| crystal | case | method | remark | result |
|---|---|---|---|---|
| bare MgO(100) | ordered monolayer of the thiol C4H10S (R-SH → RS* + H*, R = butyl, H* on a surface anion), 3.25 molecules per nm², 2 per cell | rev-vdW-DF2 | not checked against measurements; protons moved, so the layer isn't quite the equation's product | ΔE_rxn per molecule (vs uncoated surface + gas, negative if favourable) -0.79 eV; areal reaction energy ΔE/A (uncoated surface and gas as reference, ΔE < 0 favorable) -2.6 eV/nm² |
| adsorbate-free Mo(110) surface | ordered monolayer of the carboxylic acid C8H8O2 (R-COOH → RCOO* + ½ H2, R = benzyl), 4.77 × 10¹⁴ molecules/cm², 2 per cell | optB88-vdW on rev-vdW-DF2 geometries | not checked against measurements; a carboxylate has bent over, and binds through its carbon too | ΔE_rxn per molecule (vs uncoated surface + gas, negative if favourable) -2.85 eV |
| Si(111), with one OH on each top Si atom | ordered monolayer of the aminosilane C12H29NSi (O-H* + R-SiMe2(NMe2) → O-SiMe2R* + HNMe2, R = octyl), 2.61 × 10¹⁴ molecules/cm², 1 per cell | BEEF-vdW on rev-vdW-DF2 geometries | not checked against measurements | ΔE_rxn per molecule (vs uncoated surface + gas, negative if favourable) -1.13 eV |
| clean TiN(100) | ordered monolayer of the alkyne C20H38 (R-C≡CH → RCC* + ½ H2, R = octadecyl), 3.2 × 10¹⁴ molecules/cm², 2 per cell | rev-vdW-DF2 | not checked against measurements | ΔE_rxn per molecule (vs uncoated surface + gas, negative if favourable) -1.83 eV; areal reaction energy ΔE/A (uncoated surface and gas as reference, ΔE < 0 favorable) -5.9 eV/nm²; substrate work function before coating 3.19 eV |
| clean NiAl(110) | ordered monolayer of the carboxylic acid C8H8O2 (R-COOH → RCOO* + ½ H2, R = benzyl), 3.46 × 10¹⁴ molecules/cm², 2 per cell | BEEF-vdW on rev-vdW-DF2 geometries | not checked against measurements | ΔE_rxn per molecule (vs uncoated surface + gas, negative if favourable) -1.67 eV; substrate work function before coating 4.91 eV |
| adsorbate-free Al(111) surface | ordered monolayer of the amine C18H39N (R-NH2 → RNH2*, R = octadecyl), 3.63 × 10¹⁴ molecules/cm², 1 per cell | r²SCAN+rVV10 on rev-vdW-DF2 geometries | not checked against measurements; a thicker slab binds a little more weakly | ΔE_rxn per molecule (vs uncoated surface + gas, negative if favourable) -2.17 eV |
| bare tetragonal SrTiO3(001), SrO-ended | ordered monolayer of the alcohol C8H18O (R-OH → RO* + H*, R = octyl, H* on a surface anion), 4.95 × 10¹⁴ molecules/cm², 3 per cell | optB88-vdW on rev-vdW-DF2 geometries | not checked against measurements | ΔE_rxn per molecule (vs uncoated surface + gas, negative if favourable) -2.16 eV |
| unpassivated (110) face of rutile-structured TiO2 | ordered monolayer of the carboxylic acid C11H5F17O2 (R-COOH → RCOO* + H*, R = 1H,1H,2H,2H-perfluorodecyl, H* on a surface anion), 2.61 × 10¹⁴ molecules/cm², 1 per cell | BEEF-vdW on rev-vdW-DF2 geometries | not checked against measurements; sensitive to the slab's thickness | ΔE_rxn per molecule (vs uncoated surface + gas, negative if favourable) -2.11 eV |
| pristine (010) surface of β-Ga2O3 | ordered monolayer of the carboxylic acid C7H6O2 (R-COOH → RCOO* + H*, R = phenyl, H* on a surface anion), 2.91 × 10¹⁴ molecules/cm², 2 per cell | BEEF-vdW on rev-vdW-DF2 geometries | not checked against measurements; the uncoated surface has a lower, rebuilt form | ΔE_rxn per molecule (vs uncoated surface + gas, negative if favourable) -2.49 eV |
| bare Ta(110) | ordered monolayer of the phosphonic acid C6H7O3P (R-PO(OH)2 → RPO3* + H2, R = phenyl), 3.72 molecules per nm², 2 per cell | optB88-vdW on rev-vdW-DF2 geometries | not checked against measurements | ΔE_rxn per molecule (vs uncoated surface + gas, negative if favourable) -4.61 eV |
| adsorbate-free Cu(100) surface | ordered monolayer of the thiol C7H8S (R-SH → RS* + ½ H2, R = benzyl), 4.51 × 10¹⁴ molecules/cm², 2 per cell | optB88-vdW on rev-vdW-DF2 geometries | not checked against measurements; without the metal adatoms that real thiolates bind | ΔE_rxn per molecule (vs uncoated surface + gas, negative if favourable) -1.93 eV |
| bare CoSi2(111), ending in a Si-Co-Si trilayer | ordered monolayer of the phosphonic acid C8H19O3P (R-PO(OH)2 → RPO3H* + ½ H2, R = octyl), 4.1 × 10¹⁴ molecules/cm², 2 per cell | optB88-vdW on rev-vdW-DF2 geometries | not checked against measurements; a packing that reacted further is lower, so the layer may not last; a proton has passed between the heads, so the equation gives their average form; includes a rearrangement of the surface | ΔE_rxn per molecule (vs uncoated surface + gas, negative if favourable) -2.79 eV |
| bare Ir(111) | ordered monolayer of the phosphonic acid C12H11O3P (R-PO(OH)2 → RPO3H* + ½ H2, R = biphenyl-4-yl), 3.93 molecules per nm², 2 per cell | r²SCAN+rVV10 on rev-vdW-DF2 geometries | not checked against measurements; a thicker slab probably binds a little more strongly | ΔE_rxn per molecule (vs uncoated surface + gas, negative if favourable) -2.35 eV |
| dimerized Ge(100)-(2×1) with each dimer atom's dangling bond saturated by one H | ordered monolayer of the alkene C9H10 (Ge-H* + R-CH=CH2 → Ge-CH2CH2R*, R = benzyl), 3.13 × 10¹⁴ molecules/cm², 2 per cell | r²SCAN+rVV10 on rev-vdW-DF2 geometries | not checked against measurements | ΔE_rxn per molecule (vs uncoated surface + gas, negative if favourable) -1.85 eV |
| tetragonal W2N of β-Mo2N type, bare (001) surface | ordered monolayer of the amine C8H19N (R-NH2 → RNH2*, R = octyl), 3.64 × 10¹⁴ molecules/cm², 2 per cell | optB88-vdW on rev-vdW-DF2 geometries | not checked against measurements; the uncoated surface has a lower, rebuilt form | ΔE_rxn per molecule (vs uncoated surface + gas, negative if favourable) -2.24 eV |
| clean RuAl(110) | ordered monolayer of the carboxylic acid C7HF5O2 (R-COOH → RCOO* + ½ H2, R = pentafluorophenyl), 2.66 × 10¹⁴ molecules/cm², 1 per cell | optB88-vdW on rev-vdW-DF2 geometries | not checked against measurements; r2SCAN+rVV10's magnetism here may be an artefact | ΔE_rxn per molecule (vs uncoated surface + gas, negative if favourable) -1.83 eV |
| bare wurtzite ZnO(10-10) | ordered monolayer of the amine C18H39N (R-NH2 → RNH2*, R = octadecyl), 4.47 × 10¹⁴ molecules/cm², 3 per cell | rev-vdW-DF2 | not checked against measurements | ΔE_rxn per molecule (vs uncoated surface + gas, negative if favourable) -2.73 eV; areal reaction energy ΔE/A (uncoated surface and gas as reference, ΔE < 0 favorable) -12.2 eV/nm² |
| clean GaN(10-10) | ordered monolayer of the phosphonic acid C6H7O3P (R-PO(OH)2 → RPO3H* + H*, R = phenyl, H* on a surface anion), 2.43 × 10¹⁴ molecules/cm², 2 per cell | r²SCAN+rVV10 on rev-vdW-DF2 geometries | not checked against measurements; protons moved, so the layer isn't quite the equation's product | ΔE_rxn per molecule (vs uncoated surface + gas, negative if favourable) -5.70 eV |
| adsorbate-free Au(111) surface | ordered monolayer of the carboxylic acid C7H5F9O2 (R-COOH → RCOO* + ½ H2, R = 1H,1H,2H,2H-perfluorohexyl), 3.43 × 10¹⁴ molecules/cm², 1 per cell | r²SCAN+rVV10 on rev-vdW-DF2 geometries | not checked against measurements; without the herringbone reconstruction | ΔE_rxn per molecule (vs uncoated surface + gas, negative if favourable) -0.32 eV; substrate work function before coating 5.28 eV |
| bare rutile GeO2(110) | ordered monolayer of the thiol C6H6S (R-SH → RS* + H*, R = phenyl, H* on a surface anion), 4.2 molecules per nm², 3 per cell | optB88-vdW on rev-vdW-DF2 geometries | not checked against measurements; sensitive to the slab's thickness; not every molecule is bonded to the surface; protons moved, so the layer isn't quite the equation's product | ΔE_rxn per molecule (vs uncoated surface + gas, negative if favourable) -1.51 eV |
| clean ZrN(100) | ordered monolayer of the carboxylic acid C5H10O2 (R-COOH → RCOO* + ½ H2, R = butyl), 3.82 × 10¹⁴ molecules/cm², 2 per cell | r²SCAN+rVV10 on rev-vdW-DF2 geometries | not checked against measurements | ΔE_rxn per molecule (vs uncoated surface + gas, negative if favourable) -3.44 eV; substrate work function before coating 2.29 eV |